Crystal, System, Method, Remark, Result
amorphous Si₃N₄ with 4.3×10¹⁴ cm⁻² NH₂ and 4.3×10¹⁴ cm⁻² NH, "reaction [CHO2]* + MoO2Cl2 → Cl* + [CHO2]MoO2Cl at a full inhibitor layer of HCOOH (bound by HCOOH + NH2* → CHO2* + NH3; 4.3 per nm²), less one molecule per cell,, A = 1.16 nm², P = 10 Pa", transition-state theory on HSE06-D3(BJ)//r2SCAN+rVV10, not checked against measurements; an unconfirmed saddle; its edge-sharing tetrahedra may be unusually reactive; one patch of a glass that a learned potential made; the separated products may be too high; the slab has a lower form; with estimated vibrations, "log10(r_net / s⁻¹) per site at 250 °C, competing reactions neglected -4.9; log10(r_net / s⁻¹) per site at 400 °C, competing reactions neglected -3.7; log10(r_net / s⁻¹) per site at 550 °C, competing reactions neglected -2.9"
bare (111) face of copper, "reaction SiH3(NSi2H6) → SiH2(NSi2H6)* + H*, A = 0.88 nm², P = 10 Pa", transition-state theory on r2SCAN+rVV10, this method missed its lab check on sticking probabilities; assumes that the H is carried off, "log10(r_net / s⁻¹) per site at 150 °C, competing reactions neglected 4.4; log10(r_net / s⁻¹) per site at 250 °C, competing reactions neglected 4.3; log10(r_net / s⁻¹) per site at 350 °C, competing reactions neglected 4.3; log10(r_net / s⁻¹) per site at 450 °C, competing reactions neglected 4.3"
clean TiN(100), "reaction Ru(EtCp)2 → C14H17Ru* + H* (by C-H scission, on the surface's metal atoms; Ru(EtCp)2 = bis(ethylcyclopentadienyl)ruthenium), A = 1.16 nm², P = 10 Pa", transition-state theory on optB88-vdW//r2SCAN+rVV10, r2SCAN+rVV10 missed its lab check on sticking probabilities; assumes that the H is carried off; crowded by its periodic images; its electronic state is in doubt, "log10(r_net / s⁻¹) per site at 150 °C, competing reactions neglected -2.0; log10(r_net / s⁻¹) per site at 250 °C, competing reactions neglected -1.8; log10(r_net / s⁻¹) per site at 350 °C, competing reactions neglected -1.6; log10(r_net / s⁻¹) per site at 450 °C, competing reactions neglected -1.5"
amorphous Ta₂O₅ surface with an OH density of 4.7 nm⁻², "reaction C6H6N* + H2O → aniline + OH* at a full inhibitor layer of aniline (bound by aniline + OH* → C6H6N* + H2O; 3.9 per nm²), A = 1.27 nm², P = 10 Pa", transition-state theory on ωB97M-V//r2SCAN+rVV10, r2SCAN+rVV10 missed its lab check on layers' densities and losses; one patch of a glass that a learned potential made; the loss may only thin the layer; the slab has a lower form, "log10(r_net / s⁻¹) per site at 150 °C, competing reactions neglected 1.0; log10(r_net / s⁻¹) per site at 250 °C, competing reactions neglected 3.1; log10(r_net / s⁻¹) per site at 350 °C, competing reactions neglected 2.8; log10(r_net / s⁻¹) per site at 450 °C, competing reactions neglected 2.5"
amorphous SiO₂ surface with an OH density of 4.1 nm⁻², "reaction [C2F3O2]* + MoCl5 → Cl* + [C2F3O2]MoCl4 at a full inhibitor layer of CF3COOH (bound by CF3COOH + OH* → C2O2F3* + H2O; 3.4 per nm²), less one molecule per cell,, A = 1.45 nm², P = 10 Pa", transition-state theory on HSE06-D3(BJ)//r2SCAN+rVV10, not checked against measurements; one patch of a glass that a learned potential made; the slab has a lower form; with estimated vibrations, "log10(r_net / s⁻¹) per site at 250 °C, competing reactions neglected -14.4; log10(r_net / s⁻¹) per site at 400 °C, competing reactions neglected -11.4; log10(r_net / s⁻¹) per site at 550 °C, competing reactions neglected -9.5"
amorphous Al₂O₃ surface with an OH density of 7.2 nm⁻², "reaction MoF6 → MoF5* + F* at a full inhibitor layer of ethanol (bound by EtOH + OH* → C2H5O* + H2O; 5.4 per nm²), less one molecule per cell,, A = 1.11 nm², P = 10 Pa", transition-state theory on optB88-vdW//r2SCAN+rVV10, "not checked against measurements; one patch of a glass that a learned potential made; other bonds change too; the product can fall back, so it assumes a further step that takes 1 s; the slab has a lower form; with estimated vibrations", "log10(r_net / s⁻¹) per site at 250 °C, competing reactions neglected -6.9; log10(r_net / s⁻¹) per site at 400 °C, competing reactions neglected -6.0; log10(r_net / s⁻¹) per site at 550 °C, competing reactions neglected -7.0"
bare (110) face of tungsten, "reaction Hf(NMe2)4 → Hf(NMe2)3* + NMe2* (Hf(NMe2)4 = tetrakis(dimethylamido)hafnium) at a full inhibitor layer of butyl(dimethylamino)dimethylsilane (bound by SiMe2(nBu)(NMe2) → SiC8H20N* + ½ H2; 2.0 per nm²), A = 1.48 nm², P = 10 Pa", transition-state theory on r2SCAN+rVV10, "not checked against measurements; a product has no bond to the surface, and might desorb; the product can fall back, so it assumes a further step that takes 1 s; with estimated vibrations", "log10(r_net / s⁻¹) per site at 150 °C, competing reactions neglected -27.4; log10(r_net / s⁻¹) per site at 250 °C, competing reactions neglected -25.9; log10(r_net / s⁻¹) per site at 350 °C, competing reactions neglected -24.9"
amorphous HfO₂ surface with 6.7 OH groups per nm² following the reaction MoOCl₄ → MoOCl₃* + Cl*, "reaction MoOCl3* + H2 → MoHOCl2* + HCl, A = 1.19 nm², P = 10 Pa", transition-state theory on r2SCAN+rVV10, not checked against measurements; a lower path may exist; one patch of a glass that a learned potential made; other bonds change too; the precursor's own reaction is doubtful; the reference surface relaxed to a lower form, "log10(r_net / s⁻¹) per site at 150 °C, competing reactions neglected -12.0; log10(r_net / s⁻¹) per site at 250 °C, competing reactions neglected -9.3; log10(r_net / s⁻¹) per site at 350 °C, competing reactions neglected -7.4; log10(r_net / s⁻¹) per site at 450 °C, competing reactions neglected -6.0"
bare (0001) face of ruthenium, "reaction [C4H9S]* + HfCp(NMe2)3 → NMe2* + [C4H9S]Hf(C5H5)(NMe2)2 (HfCp(NMe2)3 = (cyclopentadienyl)tris(dimethylamido)hafnium) at a full inhibitor layer of butanethiol (bound by BuSH → C4H9S* + ½ H2; 5.7 per nm²), less one molecule per cell,, A = 1.57 nm², P = 10 Pa", transition-state theory on rev-vdW-DF2//r2SCAN+rVV10, "not checked against measurements; from a constrained structure, not a true saddle; the final products' energy is unknown; with estimated vibrations", "log10(r_net / s⁻¹) per site at 150 °C, competing reactions neglected -62.4; log10(r_net / s⁻¹) per site at 250 °C, competing reactions neglected -51.8; log10(r_net / s⁻¹) per site at 350 °C, competing reactions neglected -44.6"
amorphous TiO₂ surface with an OH density of 4.1 nm⁻², "reaction O-H* + Hf(NMe2)4 → O-Hf(NMe2)3* + HNMe2 (Hf(NMe2)4 = tetrakis(dimethylamido)hafnium) at a full inhibitor layer of acetic acid (bound by AcOH + OH* → C2H3O2* + H2O; 4.1 per nm²), less one molecule per cell,, A = 1.46 nm², P = 10 Pa", transition-state theory on HSE06-D3(BJ)//r2SCAN+rVV10, "not checked against measurements; from a constrained structure, not a true saddle; one patch of a glass that a learned potential made; with estimated vibrations", "log10(r_net / s⁻¹) per site at 150 °C, competing reactions neglected 4.1; log10(r_net / s⁻¹) per site at 250 °C, competing reactions neglected 4.1; log10(r_net / s⁻¹) per site at 350 °C, competing reactions neglected 3.7"
"amorphous WO₃ slab with a surface OH density of 4.1 per nm², modeling the native oxide on tungsten", "reaction [C5H13O2Si]* + Ru(tmm)(CO)3 → [C5H13O2Si]Ru(tmm)(CO)2* + CO (Ru(tmm)(CO)3 = tricarbonyl(trimethylenemethane)ruthenium) at a full inhibitor layer of trimethoxy(propyl)silane (bound by Si(nPr)(OMe)3 + H* → SiC5H13O2* + CH4O; 2.0 per nm²), A = 1.46 nm², P = 10 Pa", transition-state theory on rev-vdW-DF2//r2SCAN+rVV10, not checked against measurements; an unconfirmed saddle; one patch of a glass that a learned potential made; with estimated vibrations, "log10(r_net / s⁻¹) per site at 150 °C, competing reactions neglected -20.4; log10(r_net / s⁻¹) per site at 250 °C, competing reactions neglected -16.6; log10(r_net / s⁻¹) per site at 350 °C, competing reactions neglected -14.0"
bare (111) face of platinum, "reaction aniline → C6H6N* + H* (by C-H scission), A = 1.07 nm², P = 10 Pa", transition-state theory on r2SCAN+rVV10, this method missed its lab check on sticking probabilities; assumes that the H is carried off; its electronic state is in doubt; with estimated vibrations, "log10(r_net / s⁻¹) per site at 150 °C, competing reactions neglected -2.8; log10(r_net / s⁻¹) per site at 250 °C, competing reactions neglected 0.1; log10(r_net / s⁻¹) per site at 350 °C, competing reactions neglected 2.1; log10(r_net / s⁻¹) per site at 450 °C, competing reactions neglected 3.5"
bare C54-TiSi2(001), "reaction C3H9Si* + H2 → C3H10Si + H* at a full inhibitor layer of (dimethylamino)trimethylsilane (bound by SiMe3(NMe2) → SiC3H9* + C2H6N*; 1.3 per nm²), 1.57 nm² cell, gas at 10 Pa", transition-state theory on rev-vdW-DF2//r2SCAN+rVV10, r2SCAN+rVV10 missed its lab check on layers' densities and losses; a higher saddle may lie on the way; the slab has a lower form, "log10(r_net / s⁻¹) per site at 150 °C, competing reactions neglected -0.3; log10(r_net / s⁻¹) per site at 250 °C, competing reactions neglected 0.3; log10(r_net / s⁻¹) per site at 350 °C, competing reactions neglected 0.6; log10(r_net / s⁻¹) per site at 450 °C, competing reactions neglected 0.8"